Hf₂Au(110) slab in I4/mmm, tetragonal, d_slab = 9.1 Å; PBEsol; mean nearest-neighbour distance: 2.854 Å; z_max − z_min of the slab's atomic positions: 6.670 Å; shortest interatomic distance: 2.823 Å